## orthorhombic ordered Mg2.5Zn0.5N2 (space group Pmmn), Si_N center (6-fold site), substituted fraction x = 1/16
r2SCAN results
net μ_spin per cell: 1 μB
largest atomic spin magnetic moment: 0.221 μB

## K3BiAs6Se12 (space group P-3), neutral H interstitial, 44-atom cell
r2SCAN results
net μ_spin per cell: 1 μB
largest atomic spin magnetic moment: 0.226 μB

## rock-salt PbSe (space group Fm-3m), Mo_Pb center, substituted fraction x = 1/16
r2SCAN results
remark: doubtful: the moment doesn't fit the electron count, so bands are partly filled on this k-mesh
net μ_spin per cell: 3 μB
largest atomic spin magnetic moment: 2.366 μB

## monoclinic SrMg3SnN4 (space group Cm), neutral V_N center (site 4 of 4), 27-atom host supercell
PBEsol results
net μ_spin per cell: 0.906 μB
largest atomic spin magnetic moment: 0.047 μB

## rhombohedral ordered In0.6Ga0.4As0.8Sb0.2 (space group R3m), Hg_Ga center (site 2 of 2), substituted fraction x = 1/8
PBEsol+D3(BJ) results
remark: doubtful
net μ_spin per cell: 0.029 μB
largest atomic spin magnetic moment: 0.002 μB

## Li2O (space group P42/mnm), P substituting for O, 1 in 8
PBEsol results
remark: doubtful: the moment doesn't fit the electron count, so bands are partly filled on this k-mesh
net μ_spin per cell: 0.607 μB
largest atomic spin magnetic moment: 0.194 μB

## monoclinic Ca2AlBiO6 (space group P21/c), Mo_Bi center, substituted fraction x = 1/4
r2SCAN results
net μ_spin per cell: 1 μB
largest atomic spin magnetic moment: 0.166 μB

## TiO2-II (space group Pbcn), Co_Ti center, 6.25% Co doping
r²SCAN+rVV10 results
remark: doubtful: the run may have ended in a false, metastable or unconverged electronic or spin state
net μ_spin per cell: 5 μB
largest atomic spin magnetic moment: 3.152 μB